DFT results

[r2SCAN+U] K2NiO3 (Cmcm, no. 63): net moment = 0.0 μB per atom
[r2SCAN+U] paraelectric hexagonal YMnO3: net moment = 0.0 μB per atom [experiment: YMnO3 (hexagonal, P63cm): saturation moment per atom = 0.04 μB (in a saturating field, average per Mn over oxygen-deficient strained film on Al2O3 with coexisting ferromagnetic and antiferromagnetic regions, SQUID magnetometry)]
[r2SCAN+U] BiCrO3 (R3c, no. 161): net moment = 0.0 μB per atom [experiment: BiCrO3 (C2/c): saturation moment per atom = 0.01 μB (in a saturating field, approximate weak net moment of antiferromagnet, below 120 K)]
[r2SCAN] LiScPb (P63/mmc): net moment = 0.0 μB per atom